Calculated properties

Compound, System, Functional, Remark, ⁶⁷Zn quadrupole coupling C_Q (eQV_zz/h) [MHz]
low-density a-InGaZnO4 (ρ = 4.75 g/cm³), "Zn atom (bonded to 4 O at 1.89 to 2.09 Å), defect-free quenched configuration #7", LAK on r2SCAN geometries, such values missed their lab check; a learned potential made the glass, 24.6